r²SCAN+rVV10 run on C8H5ClIN3 (space group No. 33) finished: shortest C–H bond length = 1.08 Å, shortest C–N bond length = 1.33 Å, NN N–N separation = 1.33 Å, NN C–C separation = 1.39 Å, shortest C–Cl bond length = 1.74 Å, shortest C–I bond length = 2.06 Å
r²SCAN+rVV10 run on Cl6KNaNp (space group No. 163) finished: shortest Np–Cl bond length = 2.61 Å, shortest Na–Cl bond length = 2.77 Å, shortest K–Cl bond length = 3.09 Å
r²SCAN+rVV10 run on FOSb (space group No. 14) finished: shortest Sb–O bond length = 2.01 Å, shortest Sb–F bond length = 2.14 Å
DFT-r2SCAN run on Ba2Ni2Zn (space group No. 71) finished: NN Ni–Ni separation = 2.29 Å, shortest Ni–Zn bond length = 2.46 Å, shortest Ba–Ni bond length = 3.23 Å
r²SCAN+U run on CoFe3Li4O16P4 (space group No. 6) finished: shortest P–O bond length = 1.52 Å, shortest Co–O bond length = 2.06 Å, shortest Fe–O bond length = 2.06 Å, shortest Li–O bond length = 2.07 Å
r²SCAN+rVV10 run on K5OI2Br (space group Immm) finished: shortest K–O bond length = 2.55 Å, shortest K–I bond length = 3.47 Å, shortest K–Br bond length = 3.69 Å
DFT-r2SCAN run on Eu2InPt2 (space group No. 15) finished: NN Pt–Pt separation = 2.66 Å, shortest Pt–In bond length = 2.76 Å, shortest Eu–Pt bond length = 3.09 Å
DFT-r2SCAN run on GeMgPt (space group No. 216) finished: shortest Mg–Pt bond length = 2.62 Å, shortest Pt–Ge bond length = 2.62 Å
DFT-r2SCAN run on Cs3TeF8 (space group I-42m) finished: shortest Te–F bond length = 2.07 Å, shortest Cs–F bond length = 2.93 Å
DFT-r2SCAN run on aragonite CaCO3 (space group Pnma) finished: shortest C–O bond length = 1.28 Å, shortest Ca–O bond length = 2.40 Å
DFT-r2SCAN run on FeCo4Ge (space group C2/m) finished: NN Co–Co separation = 2.42 Å, shortest Fe–Co bond length = 2.45 Å, shortest Co–Ge bond length = 2.46 Å
DFT-r2SCAN run on Cl4Na10O3 (space group No. 139) finished: shortest Na–O bond length = 2.22 Å, shortest Na–Cl bond length = 2.72 Å
DFT-r2SCAN run on Ba5Ga2Ge (space group I4/mcm) finished: NN Ga–Ga separation = 2.46 Å, shortest Ba–Ga bond length = 3.55 Å, shortest Ba–Ge bond length = 3.60 Å
r²SCAN+rVV10 run on As2Ba6Br3Rh (space group No. 12) finished: shortest Ba–Rh bond length = 3.08 Å, shortest Ba–As bond length = 3.21 Å, shortest Ba–Br bond length = 3.45 Å
DFT-r2SCAN run on Co3Li2N3Na3 (space group No. 189) finished: shortest Co–N bond length = 1.75 Å, shortest Li–N bond length = 2.21 Å, shortest Na–N bond length = 2.49 Å
DFT-r2SCAN run on ordered Cu2Sn0.5Ge0.5 (space group No. 63) finished: NN Cu–Cu separation = 2.54 Å, shortest Cu–Ge bond length = 2.56 Å, shortest Cu–Sn bond length = 2.66 Å
r²SCAN+rVV10 run on (H3O)(HF)3F (space group P-1) finished: shortest H–F bond length = 0.97 Å, shortest O–H bond length = 0.99 Å
DFT-r2SCAN run on Ba2O12Pt3Ru (space group No. 166) finished: shortest Ru–O bond length = 1.88 Å, shortest Pt–O bond length = 1.95 Å, shortest Ba–O bond length = 2.82 Å
DFT-r2SCAN run on Co4Ir3Ni (space group No. 12) finished: shortest Co–Ir bond length = 2.52 Å, shortest Co–Ni bond length = 2.56 Å
DFT-r2SCAN run on NaCuSe (space group P4/nmm) finished: shortest Cu–Se bond length = 2.53 Å, shortest Na–Se bond length = 2.97 Å
DFT-r2SCAN run on edenharterite (As3PbS6Tl) finished: shortest As–S bond length = 2.23 Å, shortest Pb–S bond length = 2.80 Å, shortest Tl–S bond length = 3.17 Å
r²SCAN+U+rVV10 run on C6H18Mn2O16 (space group No. 2) finished: shortest H–O bond length = 0.97 Å, shortest H–C bond length = 1.09 Å, shortest C–O bond length = 1.24 Å, shortest Mn–O bond length = 2.14 Å
DFT-r2SCAN run on Ge2Nb2Zr (space group No. 127) finished: NN Ge–Ge separation = 2.58 Å, shortest Nb–Ge bond length = 2.68 Å, shortest Zr–Ge bond length = 2.75 Å
DFT-r2SCAN run on CuMg2Pd9 (space group No. 123) finished: shortest Pd–Cu bond length = 2.71 Å, NN Pd–Pd separation = 2.71 Å, shortest Mg–Pd bond length = 2.76 Å
DFT-r2SCAN run on CdPd2PtO6 (space group Cmmm) finished: shortest Pt–O bond length = 1.96 Å, shortest Pd–O bond length = 2.01 Å, shortest Cd–O bond length = 2.29 Å
r²SCAN+rVV10 run on Y2TeSeS (space group C2/m) finished: shortest Y–S bond length = 2.73 Å, shortest Y–Se bond length = 2.74 Å, shortest Y–Te bond length = 3.11 Å
r²SCAN+rVV10 run on Ba4CuInS6 (space group No. 14) finished: shortest Cu–S bond length = 2.29 Å, shortest In–S bond length = 2.45 Å, shortest Ba–S bond length = 3.02 Å
DFT-r2SCAN run on Ba3CuOs2O9 (space group C2/m) finished: shortest Os–O bond length = 1.90 Å, shortest Cu–O bond length = 2.03 Å, shortest Ba–O bond length = 2.75 Å
r²SCAN+U run on FrMoO8S2 (space group No. 147) finished: shortest S–O bond length = 1.45 Å, shortest Mo–O bond length = 2.12 Å, shortest Fr–O bond length = 3.18 Å
r²SCAN+rVV10 run on AsAuKS3 (space group No. 12) finished: shortest As–S bond length = 2.10 Å, shortest Au–S bond length = 2.30 Å, shortest K–S bond length = 3.27 Å
DFT-r2SCAN run on Ag2Au4In3 (space group No. 12) finished: shortest Au–In bond length = 2.71 Å, shortest Ag–In bond length = 2.84 Å
DFT-r2SCAN run on O6SnTaYb2 (space group No. 12) finished: shortest Ta–O bond length = 1.98 Å, shortest Yb–O bond length = 2.19 Å, shortest Sn–O bond length = 2.34 Å